Calculated properties

HSE gives a (11-20) slab of AlGa2InO6 (space group R-3) (slab thickness = 7.8 Å) a surface energy γ of 1.2 J/m2. RS-DDH predicts that a neutral F interstitial in NaBaGaF6 (space group P312) (27-atom cell) (remark: doubtful) has a calculated widest DOS gap near the Fermi level EF of 7.330 eV. PET-OMat-S (machine-learned potential) gives Ni2Os2Y4SiGe7 (space group Cm) a V/N of 19 Å³/atom. PBEsol+DMFT predicts that Sc3FeC4 (space group Immm) has a calculated energy gap of 0.0 eV. Experimentally, it has a band gap of 0 eV (a metal, no gap). HSE predicts that a (11-20) slab of Al2InPSb2 (space group P3m1) (slab thickness = 8.5 Å) has a ⟨dNN⟩ of 2.548 Å, a slab thickness between the outermost nuclei of 7.671 Å and a minimum interatomic distance of 2.362 Å. r2SCAN+rVV10 predicts that SnS2 (space group R-3m) has an a-axis lattice constant of 3.662 Å and a cell parameter along the c axis of 53.67 Å. In experiments on it, a = 3.64, c = 53 Å (rhombohedral R-3m). GGA-PBEsol predicts that a (001) slab of RhCa2N2 (space group I4/mmm) (slab thickness = 6.1 Å) has a surface energy γ of 0.9 J/m2. r²SCAN predicts that Na substituting for Si in zinc-blende SiGe (space group F-43m) (1 in 27) has a largest local spin magnetic moment μ_spin of 0.154 Bohr magnetons.